Computed values

- wurtzite BeO (P63mc, hexagonal): r²SCAN+D3(BJ) computed energy gap 8.52 eV; vs measured: band gap 10.59 eV (ground-state structure, not zinc-blende)
- Ru4PdSi5 (P4/mmm, tetragonal): DFT (PBEsol) computed energy gap 0.00 eV
- rhombohedral Se (R-3): HSE06+D3 computed energy gap 2.42 eV; vs measured: band gap 1.9 eV (rhombohedral (Se6 rings))
- SrBi2O6 (P-31m, trigonal), at p = 12 GPa: MVS computed energy gap 2.52 eV; vs measured: SrBi2O6 (P-31m) at ambient pressure: optical gap 2.0 eV (diffuse reflectance)